Simulation summary

- Ba2AlNbO6 (Fm-3m, no. 225), temperature: 600, doping: 21: DFT (r2SCAN) n-type Fermi surface complexity factor Nv*K* (10²¹ cm⁻³, 600 K) 4.8, peak σS² along the most favorable axis relative to σS² along the least favorable axis at equal n-type doping (600 K) 1.0, hole complexity factor at 600 K and p = 10²¹ cm⁻³ 4.7, thermoelectric power factor (PF) anisotropy ratio, best/worst axis, with hole doping optimised for the best axis (T = 600 K) 1.0